Simulation summary

We ran r2SCAN on the Mössbauer hyperfine parameters of 119Sn in K2CdSn in #63 and found that its isomer shift against CaSnO3 or SnO2 (Sn) is 2.07 mm/s, its quadrupole splitting (Sn) is 0.45 mm/s, its field gradient Vzz (Sn) is -4.96 ×10²¹ V/m² and its field gradient's asymmetry (Sn) is 0.77.